First-principles data

Task: estimate the PBEsol+DMFT result for rhombohedral Ag1 Pd3 (space group R$\bar{3}$m, #166).
Answer: largest lasting moment of a d shell in the paramagnet 0.095 μB, largest instantaneous moment of a d shell 0.682 μB and mass enhancement of the quasiparticles 1.192

Q: What does PBEsol+DMFT give for orthorhombic Al3 Ni5 (space group Cmmm, #65)?
A: The largest lasting moment of a d shell in the paramagnet is 0.070 μB, the largest instantaneous moment of a d shell is 0.989 μB and the mass enhancement of the quasiparticles is 1.293.

Task: estimate the PBEsol+DMFT result for hexagonal C1 N1 Ta1 V1 (space group P6$_3$mc, #186).
Answer: largest lasting moment of a d shell in the paramagnet 0.240 μB, largest instantaneous moment of a d shell 1.776 μB and mass enhancement of the quasiparticles 1.262

Q: What does PBEsol+DMFT give for tetragonal B2 Ir1 N2 Ni1 Y2 (space group P$\bar{4}$m2, #115)?
A: The largest lasting moment of a d shell in the paramagnet is 0.027 μB, the largest instantaneous moment of a d shell is 1.044 μB and the mass enhancement of the quasiparticles is 1.046.

Q: What does PBEsol+DMFT give for La4NiPt3Si4 (space group C2)?
A: The largest lasting moment of a d shell in the paramagnet is 0.059 μB, the largest instantaneous moment of a d shell is 1.002 μB and the mass enhancement of the quasiparticles is 1.037.

Task: estimate the PBEsol+DMFT result for tetragonal Ba1 Fe1 P2 Rh1 (space group I$\bar{4}$m2, #119) (uniaxial strain ∥ [001]: -0.5%).
Answer: largest lasting moment of a d shell in the paramagnet 0.197 μB, largest instantaneous moment of a d shell 1.754 μB and mass enhancement of the quasiparticles 1.218

Task: estimate the PBEsol+DMFT result for tetragonal Au1 Pd2 Pt1 (space group P4/mmm, #123).
Answer: largest lasting moment of a d shell in the paramagnet 0.074 μB, largest instantaneous moment of a d shell 0.724 μB and mass enhancement of the quasiparticles 1.071

Task: estimate the PBEsol+DMFT result for tetragonal Ca1 P4 Pd2 (space group I4/mmm, #139).
Answer: largest lasting moment of a d shell in the paramagnet 0.018 μB, largest instantaneous moment of a d shell 0.714 μB and mass enhancement of the quasiparticles 1.014